Computed values

According to r2SCAN+rVV10, a GeS(001)/MgSiN2(010) stack has an ideal work of separation (W_sep) of 0.53 J/m², a minimum atom–atom distance between film and substrate of 2.02 Å and a dipole-induced potential shift at the interface of 0.25 eV.
According to r2SCAN with HSE06 band edges, the interface between AgMg and a-HfO2 (remark: a learned potential made the glass; doubtful) has a p-SBH of 4.446 eV.
At the r2SCAN+rVV10 level, P63mc AlN(10-10) on Fm-3m Cu(100) (remark: this method missed its lab check) shows a film ε∞,zz (z along the surface normal) of 4.20.
At the r2SCAN+rVV10 level, Pmc21 AlInN2(110) [wurtzite (10-10)] on P-1 HfZrO4(101) [baddeleyite (-101)] shows an ideal work of separation (W_sep) of 2.42 J/m², a minimum atom–atom distance between film and substrate of 1.80 Å and a dipole-induced potential shift at the interface of -0.53 eV.
At the r2SCAN+rVV10 level, a cubic LaAlO3(110)/Nb(110) stack (remark: this method missed its lab check) shows a film's out-of-plane static permittivity of 29.7.
At the HSE06 with r2SCAN's spin-orbit shift level, phosphorene/HfS2 bilayer shows a theoretical band gap of HfS2 of 2.007 eV and a theoretical band gap of phosphorene of 1.554 eV.
At the r2SCAN+rVV10 with HSE06 band edges level, Co2AlSi2(01-11)/Cu2CdSiTe4(001) (remark: this method failed a lab check: a barrier's change between two metals on one substrate) shows an n-SBH of 0.49 eV and a p-SBH of 0.64 eV.
At the r2SCAN+rVV10 level, a VN(100)/BaZnF4(010) stack (remark: this method failed a lab check: work of separation) shows an ideal work of separation (W_sep) of 0.69 J/m².
At the r2SCAN meta-GGA level, a CoSi2 contact on Si(110), with Zn segregation shows an areal energy density of the interface of 1.19 J/m².
According to r2SCAN with HSE06 band edges, Sc3RuC4 on 3C-SiC(001) (remark: this method failed its lab check) has an n-SBH of 0.13 eV and a p-SBH of 2.09 eV.
According to r2SCAN+rVV10, Fm-3m YSe(100) on P21/c SrBiO3(10-1) (remark: this method failed a lab check: work of separation) has an ideal work of separation (W_sep) of 3.34 J/m².
At the r2SCAN+rVV10 level, ZrSiTe/1L PtSe2 shows an ideal work of separation (unrelaxed) of 0.284 J/m², a height of the monolayer above the substrate surface of 3.452 Å, a contact work function of 4.904 eV and a vacuum-level shift ΔE_vac upon sheet adsorption of 0.171 eV.